1. crystalline Fe(C₆H₄NS)(C₅H₅), molecular crystal, space group Pnma, 4 formula units per primitive cell: rev-vdW-DF2 density 1.696 g/cm³, shortest lattice constant 8.755 Å, middle lattice constant 9.756 Å, longest lattice constant 11.147 Å, lowest optical phonon wavenumber at Γ 31 cm-1
2. zirconium silicate (I4₁/amd), zirconium vacancy neighboring phosphorus on the silicon site, charge -1, C1 symmetry: RPBE at r2SCAN's lattice mean distance from P to 2 O neighbours (for the defect's P) 1.518 Å, bond length O-O (at the defect) 1.497 Å